{"compound": "silver oxide", "space_group": "Imma", "experimental value": "Ag2O (Pn-3m): band gap 1.2 eV (300 K)", "method": "HSE06", "calculated band gap [eV]": 0.9}
{"compound": "Ta3Ru", "space_group": "P4/mmm", "method": "r2SCAN+SOC", "atomic volume [A^3/atom]": 17}